First-principles data

* Ba<sub>3</sub>Zn<sub>2</sub>SnPb<sub>3</sub> (space group Cm): GGA-PBEsol density of states within about 0.4 eV of the Fermi energy 0.335 states/eV per atom
* CaLaIrCu (space group Amm2), (110) surface, 8.6 Å film: GGA-PBEsol surface energy σ 0.94 J m⁻²
* Ca2Pt6Si3 (space group P31m), As substituting for Si, 1 in 9: BEEF-vdW substitutional energy 0.64 eV
* PuZnGa (space group Imma): GGA-PBEsol atomic volume 18.0 Å³ per atom